formula & space group & functional & Pd–F nearest-neighbor distance [Å] & Na–F nearest-neighbor distance [Å] \\
\hline
Na₃Pd₅F₁₂ & C2/m, monoclinic & DFT-r2SCAN & 1.97 & 2.25 \\